First-principles data

formula & symmetry & system & functional & result \\
\hline
monoclinic hafnium dioxide & - & vacancy-vacancy pair (V(O)–V(O)), S = 1/2 center of charge +1 and roughly C1 symmetry, on one O site coordinated by 4 Hf at 2.20 Å on average and another by 3 Hf at 2.08 Å on average & HSE06 & net spin on all the Hf atoms 0.71 electrons; net spin on all the O atoms 0.29 electrons \\
hafnon (hafnium orthosilicate) & - & vacancy-vacancy pair (V(O)–V(Hf)), Q = -3, S = 1/2, point group ~Cs & r2SCAN on HSE06 geometries & net spin on all the Hf atoms 0.06 electrons; net spin on all the O atoms 0.32 electrons; net spin on all the Si atoms 0.62 electrons \\
ordered Hf₀.₅Zr₀.₅O₂ & Pc & vacancy on the oxygen sublattice (V(O)), ferroelectric orthorhombic phase with alternating (001) planes of Hf and Zr, q = -1, S = 1/2, at the O site neighboring 2 Hf and 2 Zr at 2.19 Å on average, near-C1 symmetry & DD-PBE0 on HSE06 geometries & net spin on all the Hf atoms 0.21 electrons; net spin on all the O atoms 0.28 electrons; net spin on all the Zr atoms 0.51 electrons \\